Calculations on the reaction AlMe3 → AlMe2* + Me* (AlMe3 = trimethylaluminium) at a full inhibitor layer of (dimethylamino)trimethylsilane (bound by SiMe3(NMe2) + H* → SiC3H9* + C2H7N; 2.7 per nm²), less one molecule per cell, on OH-terminated amorphous Al2O3 (7.2 OH nm⁻²) (1.11 nm² supercell) with rev-vdW-DF2//r2SCAN+rVV10 (remark: not checked against measurements; one patch of a glass that a learned potential made; the slab has a lower form) yield a reaction energy to the adsorbed products, relative to the separated reactants of 0.18 eV. With rev-vdW-DF2, we obtain for the reaction CH3OH* → CH3* + OH* on Mo(110) precovered with 7.1 F per nm² (1.12 nm² cell) (remark: not checked against measurements; the layer rearranges into a higher form than its reference, and a lower one may exist) a ΔEr (each adsorbed species calculated separately) of -1.22 eV. Calculations on the reaction Ru(tmm)(CO)3 → Ru(tmm)(CO)2* + CO (Ru(tmm)(CO)3 = tricarbonyl(trimethylenemethane)ruthenium) at a full inhibitor layer of butanoic acid (bound by nPrCOOH + OH* → C4H7O2* + H2O; 3.4 per nm²), less one molecule per cell, on OH-terminated amorphous SiO2 (4.1 OH nm⁻²) (1.45 nm² supercell) with ωB97M-V//r2SCAN+rVV10 (remark: not checked against measurements; one patch of a glass that a learned potential made; the slab has a lower form) yield a reaction energy to the adsorbed products, relative to the separated reactants of 0.50 eV and a ΔE_rxn (separated reactants → separated products) of 0.64 eV. Calculations on the reaction Ir(cyclo[C(CH2)CHCHCHCH])* → Ir* + cyclo[C(CH2)CHCHCHCH]* on Ir(111) with optB88-vdW//rev-vdW-DF2 (remark: this method puts whole depositions too far uphill) yield a ΔEr (each adsorbed species calculated separately) of 0.14 eV. With RPBE//rev-vdW-DF2, we obtain for CH3C(CH2)CH3* dissociation to CH3C(CH2)CH2* + H* at the (10-11) surface of ruthenium (remark: not checked against measurements) a ΔEr (each adsorbed species calculated separately) of -0.38 eV. With RPBE//rev-vdW-DF2, we obtain for the reaction HCl* → Cl* + H* on Si-terminated tetragonal MoSi2(112) precovered with 4.8 Cl per nm² (surface cell area 1.24 nm²) (remark: not checked against measurements; the surface itself rearranges; the layer rearranges into a higher form than its reference, and a lower one may exist) a ΔEr (each adsorbed species calculated separately) of -0.64 eV. With ωB97M-V//r2SCAN+rVV10, we obtain for the reaction N-H* + RuCpEt(CO)2 → N-RuEt(CO)2* + CpH (RuCpEt(CO)2 = dicarbonyl(cyclopentadienyl)(ethyl)ruthenium) on a-Si3N4 slab terminated by NH2 (4.3 nm⁻²) and NH (4.3 nm⁻²) (1.16 nm² supercell) (remark: not checked against measurements; its edge-sharing tetrahedra may be unusually reactive; one patch of a glass that a learned potential made; the slab has a lower form) a reaction energy to the adsorbed products, relative to the separated reactants of 0.61 eV, a ΔE_rxn (separated reactants → separated products) of 1.38 eV and a byproduct desorption energy, E_des of 0.77 eV. Calculations on the reaction TiBr2* → TiBr* + Br* on Si-terminated C54-TiSi2(111) with rev-vdW-DF2 (remark: this method puts whole depositions too far uphill) yield a ΔEr (each adsorbed species calculated separately) of 0.16 eV. With optB88-vdW//rev-vdW-DF2, we obtain for the reaction NO* → N* + O* on Rh(211) (remark: not checked against measurements) a ΔEr (each adsorbed species calculated separately) of -1.04 eV. Calculations on the reaction Cl(g) + H* → HCl(g) (abstraction by a radical) at a surface Si atom at a step's edge on H/Si(001)-(2×1) with unrebonded SB-type steps (4.73 nm² surface cell) with HSE06-D3(BJ)//r2SCAN+rVV10 with a ωB97M-V cluster correction (remark: not checked against measurements; other bonds change too) yield a ΔE_rxn from the separated reactants to the separated products of -1.00 eV, a reaction energy from separated reactants to adsorbed products, before desorption of -1.19 eV and an E_des (product) of 0.19 eV. With optB88-vdW//rev-vdW-DF2, we obtain for the surface reaction RuF(ads) → Ru(ads) + F(ads) on Al-terminated RuAl(100) (remark: this method puts whole depositions too far uphill) a ΔEr (each adsorbed species calculated separately) of -0.84 eV. With HSE06-D3(BJ)//r2SCAN+rVV10, we obtain for the reaction O-H* + Mo(NtBu)2(NMe2)2 → O-Mo(NtBu)(NHtBu)(NMe2)2* (Mo(NtBu)2(NMe2)2 = bis(tert-butylimido)bis(dimethylamido)molybdenum) on Cu2O(100) with 5.6×10¹⁴ cm⁻² bridging OH (copper native oxide model) (1.43 nm² supercell) (remark: not checked against measurements) a reaction energy to the adsorbed products, relative to the separated reactants of -1.53 eV. With r2SCAN+rVV10//rev-vdW-DF2, we obtain for the reaction Ti(N(CH3)2)2* → Ti(N(CH3)2)* + N(CH3)2* on Si-terminated TiSi(210) (axes b < c < a) (remark: this method puts whole depositions too far uphill) a ΔEr (each adsorbed species calculated separately) of 0.99 eV. Calculations on the elementary step N2H4* → NH2NH* + H* on the N-terminated (10-11) surface of ε-phase TaN with r2SCAN+rVV10//rev-vdW-DF2 (remark: not checked against measurements) yield a ΔEr (each adsorbed species calculated separately) of -1.53 eV. Calculations on the reaction SiCl2* → SiCl* + Cl* on Si-terminated Mo3Si(110) with rev-vdW-DF2 (remark: not checked against measurements) yield a ΔEr (each adsorbed species calculated separately) of 0.01 eV. Calculations on the reaction MoO2Cl2 → MoO2Cl* + Cl* at a full inhibitor layer of hexanethiol (bound by HexSH → C6H13S* + ½ H2; 5.6 per nm²) on clean TiN(100) (1.78 nm² supercell) with rev-vdW-DF2//r2SCAN+rVV10 (remark: not checked against measurements; other bonds change too; the inhibitors move aside, over an unknown barrier) yield a reaction energy to the adsorbed products, relative to the separated reactants of -0.98 eV. With r2SCAN+rVV10, we obtain for the reaction Ru(tmm)(CO)3 → Ru(tmm)(CO)2* + CO (Ru(tmm)(CO)3 = tricarbonyl(trimethylenemethane)ruthenium) at a full inhibitor layer of acetylacetone (enol) (bound by Hacac + OH* → C5H7O2* + H2O; 2.0 per nm²) on OH-terminated amorphous TiO2 (4.1 OH nm⁻²) (1.46 nm² supercell) (remark: not checked against measurements; one patch of a glass that a learned potential made) a reaction energy to the adsorbed products, relative to the separated reactants of 0.52 eV and a ΔE_rxn (separated reactants → separated products) of 0.74 eV. With r2SCAN+rVV10//rev-vdW-DF2, we obtain for the surface reaction CH3O_ads → CH3_ads + O_ads on NiAl(110), Al/Ni termination (remark: not checked against measurements) a ΔEr (each adsorbed species calculated separately) of -0.40 eV. With RPBE//rev-vdW-DF2, we obtain for Al(C2H5)3Br* decomposition to Al(C2H5)2Br* + C2H5* on an Al-terminated γ-TiAl(110) slab (remark: this method puts whole depositions too far uphill) a ΔEr (each adsorbed species calculated separately) of -0.30 eV. With optB88-vdW//rev-vdW-DF2, we obtain for CH3CH* → CH3C* + H* on the Si-terminated NbSi2(10-12) surface (remark: not checked against measurements) a ΔEr (each adsorbed species calculated separately) of -0.20 eV. With rev-vdW-DF2, we obtain for the surface reaction Si3H8* → SiH3SiH2SiH2* + H* on the Ni-terminated δ-Ni2Si(100) surface (axes b < a < c) (remark: not checked against measurements; an adsorbate has partly split) a ΔEr (each adsorbed species calculated separately) of -0.68 eV. Calculations on the reaction Ta(N(CH3)2)* → Ta(CH3NCH2)* + H* on Al-terminated Al3Ta(110) with optB88-vdW//rev-vdW-DF2 (remark: this method puts whole depositions too far uphill) yield a ΔEr (each adsorbed species calculated separately) of 0.26 eV. With RPBE//r2SCAN+rVV10, we obtain for the etch step *Cu + *F → CuF(g) (the Cu is an adatom, and takes F from the terrace) on Cu(111) with a terrace F density of 1.1 per nm² (0.88 nm² surface cell) (remark: not checked against measurements) a reaction energy to the separated products of 1.56 eV, a reaction energy excluding product desorption of -0.15 eV and a reaction energy of the product desorption step of 1.71 eV. Calculations on the reaction O-H* + O-Zr(C5H5)(NMe2)2* → (O)2Zr(C5H5)(NMe2)* + HNMe2 (later ligand exchange; following O-H* + ZrCp(NMe2)3 → O-Zr(C5H5)(NMe2)2* + HNMe2; the grafted Zr is bonded to two O of the surface) on hydroxylated m-ZrO2(-111) (4.5 bridging OH nm⁻²) (1.33 nm² surface cell) with RPBE//r2SCAN+rVV10 (remark: not checked against measurements; may be largely strain) yield a reaction energy to the separated products of -0.90 eV, a surface reaction energy excluding product desorption of -0.43 eV and an E_des (product) of -0.47 eV.